First-principles data

Task: estimate the HSE06 result for near-interfacial V_O defect with one H atom added, a-HfO2 on a-Al2O3 (0.1 Å into the amorphous Al2O3 from interface 1) (remark: one site in one model; the passivant doesn't stay bonded at the defect; the defect moves or rebonds away from this site; its depth differs with its charge; this method missed its lab check).
Answer: +3/+1 CTL referenced to the VBM of amorphous HfO2 3.72 eV